With r2SCAN meta-GGA, we obtain for Y8FeSb3TeSe3 (space group C2/m) a volume per atom of 27.1 Å³ per atom.